## Cu diffusion along the coherent interface of Al(111) with Ti-terminated TiN(111), coincidence-site match of 1:1 surface cells, θ = 0°, TiN strain -5.6%, -5.6%
GGA-PBEsol results
remark: the same calculation in r2SCAN missed its lab check; an idealized interface
Cu_Al–V_Al pair migration barrier along [1̄01]: 0.48 eV
Cu_Al–V_Al pair migration barrier along [12̄1]: 0.48 eV

## Cu diffusion along the Σ11 (332)[1-10] symmetric tilt grain boundary in fcc Al
GGA-PBEsol results
remark: the same calculation in r2SCAN missed its lab check
Cu_Al–V_Al pair migration barrier along [11̄0]: 0.52 eV
Cu_Al–V_Al pair migration barrier along [113̄]: 0.93 eV
diffusion barrier of the Cu interstitial or interstitialcy along [11̄0]: 0.58 eV